First-principles data

1. Al2Ni3Ti3 (Pm), under uniaxial strain of -2% in the [001] direction: MEAM (force field) strain energy E_s 3.687 meV atom⁻¹, longitudinal stress in uniaxial tension (+) or compression (−) -4.277 GPa
2. L10 ZnPt, -2.4% biaxial strain parallel to (001): MACE-MPA-0 (machine-learned potential) strain energy E_s 12.70 meV atom⁻¹, average in-plane stress (tensile positive) -6.016 GPa
3. silicon(IV) oxide (P6222), -1% biaxial strain parallel to (10-10): rigid-ion Morse (force field) strain energy E_s 1.865 meV atom⁻¹, average in-plane stress (tensile positive) -2.169 GPa
4. zincochromite (zinc chromite), +2.4% biaxial strain parallel to (001): rigid-ion Morse (force field) (remark: not the ground state) strain energy E_s 8.810 meV atom⁻¹, average in-plane stress (tensile positive) 5.509 GPa
5. Co2HfSi2 (I4/mmm), +0.8% uniaxial strain along [001]: PET-OMAD-S (machine-learned potential) strain energy E_s 0.631 meV atom⁻¹, longitudinal stress in uniaxial tension (+) or compression (−) 1.924 GPa
6. GaIn2P3 (Imm2), under uniaxial strain of +0.8% in the [010] direction: PET-OMAD-S (machine-learned potential) strain energy E_s 0.428 meV atom⁻¹, longitudinal stress in uniaxial tension (+) or compression (−) 0.726 GPa
7. V3Na2S6Te (P-62m), shear strain of +1.12% between the [0001] and [1-100] directions: PET-OMat-S (machine-learned potential) strain energy E_s 0.039 meV atom⁻¹, shearing stress (τ) 0.081 GPa
8. 27R-carborundum (R3m), under uniaxial strain of -0.8% in the [1-100] direction: PET-OMat-S (machine-learned potential) strain energy E_s 0.938 meV atom⁻¹, longitudinal stress in uniaxial tension (+) or compression (−) -3.648 GPa